Bi2Se3, sheet
functional: optB88-vdW
ionization energy: 6.2 eV

As4Se3S3, freestanding sheet, uniaxial ε = -1% along the shortest lattice translation
functional: hybrid DFT (HSE06)
remark: doubtful
ionization energy: 6.2 eV